DFT results

With PBE+D3(BJ), we obtain for NaAgLi2H8N4 in C2 (+3.6% strain applied along the [001] axis) a hole mass (harmonic mean over directions) of 1.727 m_e.
Calculations on ordered Ta0.25Nb0.75N in C2 (+2.25% [100]/[001] shear strain) with r²SCAN (remark: doubtful: the k-points may have missed a band edge, or a crossing of bands) yield a calculated band gap of 0.59 eV.
With r²SCAN, we obtain for InGaO3 in R32 a mean electron effective mass of 0.21 electron masses.
With MACE-MPA-0 (machine-learned potential), we obtain for ordered Cd0.5Zn0.5S in P3m1 a formation energy of -0.70 eV per atom.